Calculated properties

the gas-phase oxidative addition Rh(C2H4)2(acac) + GeH4 → RhH(C2H4)2(GeH3)(acac) (acac: acetylacetonate) was studied in PBE0-D3(BJ)//ωB97X-D3(BJ) (remark: the same calculation in ωB97M-V missed its lab check on activation energies), where its ΔH‡(298 K) relative to separated reactants on the singlet surface equals 30.9 kJ mol⁻¹.

The band of the Mo-O stretch of O bonded to Mo (one mode per cell) at the reacting site after the step O-MoOCl3* + H2S → O-MoOCl2(SH)* + HCl (earlier: MoOCl4 binds at O-H and loses Cl as HCl) on α-cristobalite SiO2(101) with 4.9 single silanols per nm² (1.6 nm² cell) was studied in r²SCAN+rVV10 (remark: the product may have lower forms), where its ⟨d⟩ of the stretching bonds equals 1.658 Å and its axial component of the bond's Cartesian interatomic force constant equals 54.1 eV/Å².

interstitial H in amorphous In-Si-Zn oxide (In:Si:Zn = 3:1:2) (mean over samples) was studied in r²SCAN + transition-state theory (remark: a learned potential made the glass; the activation energy is too high, to judge by measurements on In-Ga-Zn oxides), where its log10(D [cm²/s]) (q = +1, T = 100 °C) equals -17.4, its log10(D [cm²/s]) (q = +1, T = 200 °C) equals -14.1, its log10(D [cm²/s]) (q = +1, T = 300 °C) equals -11.9 and its log10(D [cm²/s]) (q = +1, T = 400 °C) equals -10.4.

the gas-phase protolysis SiBr3F + HF → SiBr2F2 + HBr was studied in ωB97M-V//ωB97X-D3(BJ) (remark: this method missed its lab check on activation energies), where its ΔH‡(298 K) relative to separated reactants on the singlet surface equals 104.6 kJ mol⁻¹.

N replacing O, plus added H, near the interface of an amorphous Al2O3 layer on amorphous InGa3Zn2O8 (6.3 Å into the a-InGa3Zn2O8 from interface 1) was studied in HSE (remark: one site in one model; includes a wider rearrangement of the stack; an unsure charge correction; the passivant doesn't stay bonded at the defect; not checked against measurements), where its detachment energy of hydrogen as a free atom, with the charge state staying at +5 equals 3.86 eV, its detachment energy of hydrogen as a free atom, with the charge state staying at +4 equals 3.07 eV, its detachment energy of hydrogen as a free atom when the Fermi level lies at the valence band edge of amorphous InGa3Zn2O8 equals 5.51 eV and its energy released on binding a free H atom, with the Fermi level at mid-gap of amorphous InGa3Zn2O8 equals 4.08 eV.

InMe3 adsorbed on hydroxylated α-Al2O3(0001), with 5.1 terminal OH and 5.1 bridging OH per nm² (non-dissociative adsorption, θ = 0.73 nm⁻²) was studied in r²SCAN+rVV10 (remark: partly dissociated, with a bond stretched by over 18%; a bond of the surface opens), where its sum of the net atomic Bader charges over the adsorbate equals 0.02 e and its change in vacuum level on adsorption equals -1.20 eV.

(0001)-oriented wurtzite-type Al0.86B0.14N between Mo-terminated MoN(0001) electrodes at zero bias (8 cation planes thick, ordered alloy with zigzag chains of the rarer cation, NiAs-type MoN strained to fit the film, single domain, planes counted from the interface that the polarization points away from) was studied in r²SCAN+rVV10 (remark: not checked against measurements; the electrode is strained by up to 6.4%; an interface reacted), where its out-of-plane polar cation–anion displacement in cation layer 1 equals 0.61 Å, its out-of-plane polar cation–anion displacement in cation layer 2 equals 0.56 Å, its out-of-plane polar cation–anion displacement in cation layer 3 equals 0.56 Å, its out-of-plane polar cation–anion displacement in cation layer 4 equals 0.56 Å, its out-of-plane polar cation–anion displacement in cation layer 5 equals 0.56 Å and its out-of-plane polar cation–anion displacement in cation layer 6 equals 0.57 Å.

The band of the Ti-Cl stretch of Cl bonded to Ti (mixed with the symmetric Ru-Ti stretch of Ti bonded to Cl and three Ru; one mode per cell) at the reacting site after the step TiCl2* → TiCl* + Cl* (earlier: TiCl4 dissociates at its bond to Cl, then the fragment gives Cl to the face) on clean (0001) surface of ruthenium (cell area 1.0 nm²) was studied in r²SCAN+rVV10 (remark: not checked against measurements; the product may have lower forms), where its per-cell infrared absorption intensity for light polarized normal to the surface equals 64 km/mol.

Within r²SCAN, a Zn atom (bonded to 4 O; 3.42 Å from the defect) at interstitial H (charge -1; as H on metal; nearest metals Zn at 1.6 Å, In at 2.0 Å, Zn at 2.4 Å, Zn at 2.7 Å and Zn at 3.1 Å) in a-In-Zn-O (cation ratio In:Zn = 1:1) (remark: such values missed their lab check; a learned potential made the glass; usually not the lowest form at this charge; includes a lasting rearrangement of the glass; the sign means little, as η is near 1) is found to have a C_Q (e²qQ/h) of ⁶⁷Zn of -14.3 MHz and an electric-field-gradient (EFG) asymmetry η of 0.97.

Within PBEsol ΔSCF on r²SCAN geometries, C on the O site paired with Sn on the Ga site (CO–SnGa) in beta-gallium sesquioxide (C2/m) (charge -1, on the O site with 4 Ga at 1.87 to 2.07 Å and the Ga site with 6 O at 1.94 to 2.07 Å, atom: Sn with 1 C at 2.06 Å and 5 O at 2.06 to 2.21 Å, part of the defect) (remark: such values missed their lab check, which had only other elements) is found to have a Sn 3d core-level binding energy shift relative to substitutional Sn on the Ga site in charge state +1 of -1.64 eV.

Within r²SCAN+rVV10//rev-vdW-DF2, the reaction Sc(N(CH3)2)3* → Sc(N(CH3)2)2* + N(CH3)2* on Al/Sc-terminated Al3Sc(111) precovered with 5.4 C2H5 per nm² (surface cell area 2.03 nm²) (remark: the same calculation in rev-vdW-DF2 missed its lab check on clean surfaces' barriers; the layer rearranges into a higher form than its reference, and a lower one may exist; it binds differently on the clean surface) is found to have a ΔE_a,app (covered − clean), with gas-phase reference states of 3.13 eV.

Within ωB97M-V/C-PCM//B3LYP-D4, the aqueous cleavage of the Si-H bond of Si-H at a corner of a ten-atom cage cut from silicon and capped with H, as on a (111) face (a cluster model of silicon) by acid hydrolysis with H3O⁺ (direct reaction in 1 M etchant without forming an adduct, 3 extra explicit solvent waters) (remark: this method missed its lab check; the change with temperature is unreliable; probably too high, as the hydronium must stay beside the bond) is found to have a base-10 logarithm of the per-bond Eyring rate in s⁻¹ at 80 °C and an etchant concentration of 1 mol L⁻¹ of -17.9 and a base-10 logarithm of the per-bond Eyring rate in s⁻¹ at 160 °C and an etchant concentration of 1 mol L⁻¹ of -14.1.

Ag on the Zn site paired with N on the O site (AgZn–NO) in wurtzite zinc monoxide (charge +1, spin 1/2, about Cs symmetry, nucleus: Ag with 1 N at 2.12 Å, 2 O at 2.32 to 2.33 Å and 1 Zn at 2.71 Å, part of the defect, 2.12 Å from the atom with the most spin) was studied in r²SCAN on HSE06 geometries (remark: this charge is never the stable one; the ground state is unsure), where its local spin population from Voronoi analysis equals -0.004 electrons.

Within RPBE at r²SCAN's lattice, B on the Al site paired with C on the N site (BAl–CN) in wurtzite aluminium nitride (charge +2, Cs symmetry, local vibrational mode: the highest of 2, shared by the defect's B and C) is found to have a harmonic vibrational frequency of 1171 cm-1.

Within r²SCAN on HSE06 geometries, C on the P site paired with C on the P site (CP–CP) in zinc-blende indium monophosphide (F-43m) (charge +1, spin 1/2, about Cs symmetry, nucleus: In with 3 P at 2.56 to 2.63 Å and 1 In at 3.08 Å, 4.02 Å from the atom with the most spin) (remark: this charge is never the stable one; the isotropic part lacks core polarization; in a test radical the isotropic part was over 25% off the all-electron value) is found to have an indium-115 isotropic HFC constant of 470 MHz and a ¹¹⁵In dipolar hyperfine coupling T (A∥ = A_iso + 2T) of 27.1 MHz.

Within LAK on r²SCAN geometries, a Ga atom (neighbours O at 1.88, 1.92, 2.00, 2.01 and 2.03 Å; nearest metal Ga at 2.85 Å; 4.36 Å from the defect) at an O vacancy with two H 2.3 and 2.4 Å away (charge +1; as H2; the missing O was bonded to 3 Ga; the metals nearest to the vacant site are Ga at 1.7 Å, Ga at 2.6 Å, Ga at 2.8 Å, Ga at 2.9 Å and Ga at 3.4 Å) in a-Ga-Zn-O (cation ratio Ga:Zn = 5:1) (remark: a learned potential made the glass; this form is never the stable one in HSE06) is found to have a s-projected atomic spin population (PAW sphere) of 0.004 electrons, a p-projected spin density integrated over the atomic PAW sphere of 0.003 electrons and a d-orbital spin population in the atom's PAW sphere of 0.001 electrons.